{"compound": "orthorhombic Cd₂F₆Hg (1 0 1)", "space_group": "#71", "method": "r2SCAN+rVV10", "semilocal ionisation energy [eV]": 8.21, "semilocal electron affinity [eV]": 5.63}